the reaction COOH* → COH* + O* on Ir(111) by harmonic transition-state theory on r2SCAN+rVV10//rev-vdW-DF2 (remark: the same calculation in rev-vdW-DF2 missed its lab check on barriers) => log10 k_f(200 °C) in s⁻¹ -6.3, log10 k_f(300 °C) in s⁻¹ -2.9, log10 k_f(400 °C) in s⁻¹ -0.5, log10 of the reverse rate constant in s⁻¹ at 300 °C, per site at unit coverages -1.9
elementary step AlHBr2* + * → AlBr2* + H* on Mo(110) by harmonic transition-state theory on r2SCAN+rVV10//rev-vdW-DF2 (remark: the same calculation in rev-vdW-DF2 missed its lab check on barriers) => log10 k_f(200 °C) in s⁻¹ 12.5, log10 k_f(300 °C) in s⁻¹ 12.7, log10 k_f(400 °C) in s⁻¹ 12.8, log10 of the reverse rate constant in s⁻¹ at 300 °C, per site at unit coverages 11.8, log10 γ at 300 °C, γ = reaction probability per gas-surface collision 0.0
the reaction Ti(N(CH3)2)Cl2* → Ti(N(CH3)2)Cl* + Cl* on Al-terminated γ-TiAl(110) by harmonic transition-state theory on RPBE//rev-vdW-DF2 (remark: may include the slab's own magnetism) => log10 k_f(200 °C) in s⁻¹ 9.0, log10 k_f(300 °C) in s⁻¹ 9.7, log10 k_f(400 °C) in s⁻¹ 10.2, log10 of the reverse rate constant in s⁻¹ at 300 °C, per site at unit coverages 11.3
surface reaction CH2CHCH* + O* ⟶ CH2CHC* + OH* on the Ru(0001) slab by harmonic transition-state theory on rev-vdW-DF2 (remark: this method missed its lab check on barriers) => log10 of the forward rate coefficient in s⁻¹ per surface site at 200 °C, for unit coverages of the reactants -0.8, log10 of the forward rate coefficient in s⁻¹ per surface site at 300 °C, for unit coverages of the reactants 1.7, log10 of the forward rate coefficient in s⁻¹ per surface site at 400 °C, for unit coverages of the reactants 3.4, log10 of the reverse rate constant in s⁻¹ at 300 °C, per site at unit coverages 4.7
H transfer from adsorbed cyclo[CH2CH2CHCHCH] to the Rh(211) surface to form adsorbed cyclopentadiene by harmonic transition-state theory on optB88-vdW//rev-vdW-DF2 (remark: the same calculation in rev-vdW-DF2 missed its lab check on barriers) => log10 k_f(200 °C) in s⁻¹ 10.1, log10 k_f(300 °C) in s⁻¹ 10.4, log10 k_f(400 °C) in s⁻¹ 10.7, log10 of the reverse rate constant in s⁻¹ at 300 °C, per site at unit coverages 6.7
the reaction Sc(acac)* + H* → Sc* + Hacac* on Sc/Si-terminated ScSi(010) (axes c < a < b), Hacac: acetylacetone (enol), acac: acetylacetonate by harmonic transition-state theory on optB88-vdW//rev-vdW-DF2 (remark: the same calculation in rev-vdW-DF2 missed its lab check on barriers; the program warned about an electronic state; the saddle is only one stage's, and another may be higher; DFT didn't follow the whole path) => log10 of the forward rate coefficient in s⁻¹ per surface site at 200 °C, for unit coverages of the reactants -23.4, log10 of the forward rate coefficient in s⁻¹ per surface site at 300 °C, for unit coverages of the reactants -17.1, log10 of the forward rate coefficient in s⁻¹ per surface site at 400 °C, for unit coverages of the reactants -12.6, log10 of the reverse rate constant in s⁻¹ at 300 °C, per site at unit coverages 10.2
F atom transfer from adsorbed AlH(CH3)2F to the Al-terminated Al3Ta(110) surface, leaving AlH(CH3)2* by harmonic transition-state theory on rev-vdW-DF2 (remark: this method missed its lab check on barriers) => log10 k_f(200 °C) in s⁻¹ 6.4, log10 k_f(300 °C) in s⁻¹ 7.5, log10 k_f(400 °C) in s⁻¹ 8.2, log10 of the reverse rate constant in s⁻¹ at 300 °C, per site at unit coverages 10.5
the reaction cyclo[CH(SiCl2)CHCHCHCH]* → cyclo[CH(SiCl)CHCHCHCH]* + Cl* on Si-terminated tetragonal MoSi2(112) by harmonic transition-state theory on r2SCAN+rVV10//rev-vdW-DF2 (remark: the same calculation in rev-vdW-DF2 missed its lab check on barriers; the surface itself rearranges) => log10 k_f(200 °C) in s⁻¹ 3.0, log10 k_f(300 °C) in s⁻¹ 4.7, log10 k_f(400 °C) in s⁻¹ 5.9, log10 of the reverse rate constant in s⁻¹ at 300 °C, per site at unit coverages 3.9
splitting of adsorbed C2 into 2 adsorbed carbon atoms on the aluminum-terminated (110) face of Al3Ti by harmonic transition-state theory on rev-vdW-DF2 (remark: this method missed its lab check on barriers; the saddle has no imaginary mode on a rigid slab) => log10 k_f(200 °C) in s⁻¹ -1.6, log10 k_f(300 °C) in s⁻¹ 0.8, log10 k_f(400 °C) in s⁻¹ 2.6, log10 of the reverse rate constant in s⁻¹ at 300 °C, per site at unit coverages 7.1
reaction cyclo[CH2CH2CH2CH2CHCH]* → cyclo[CH2CH2CH2CHCHCH]* + H* on Si-terminated C49-TiSi2(021) (axes a < c < b) by harmonic transition-state theory on RPBE//rev-vdW-DF2 => log10 k_f(200 °C) in s⁻¹ 2.0, log10 k_f(300 °C) in s⁻¹ 4.0, log10 k_f(400 °C) in s⁻¹ 5.5, log10 γ at 300 °C, γ = reaction probability per gas-surface collision -13.6